Simulation summary

Q: What does DFT-r2SCAN give for Al-site P at the coincidence interface of IrAl(110) on O-terminated α-quartz SiO2(0001) (most stable solute position, Γ = 1/1.27 atoms/nm², 10:6 interface supercell, twisted by 0°, SiO2 lattice strained 1.4% and -0.6%) (remark: an idealized interface, with no sites tried inside the SiO2; the partner has distorted; the host has moments that may be an artifact)?
A: The nearest Ir neighbor distance of the P solute is 2.40 Å, the nearest Al neighbor distance of the P solute is 2.98 Å, the Bader charge of the P solute is -0.04 e and the phosphorus solute atomic volume from Voronoi analysis is 16.5 Å³.